[PBEsol] TaGeSb, (100)-oriented film, thickness ≈ 7 Å, indices referred to the ordered cell: density of states within about 0.2 eV of the Fermi energy = 0.787 states/eV per atom
[MS-B86bl] TiMoC (space group R3m), B substituting for C (site 2 of 2), 1 in 8: density of states within about 0.4 eV of the Fermi energy = 0.731 states/eV per atom
[HSE06] monoclinic Sc2CoSiGe (010) surface (space group C2/m, monoclinic), 5.9 Å slab: theoretical Eg = 0.0 eV
[r2SCAN] BaCaCuAl (space group R3m), Ni substituting for Al, 1 in 7: substitution energy = 0.5 eV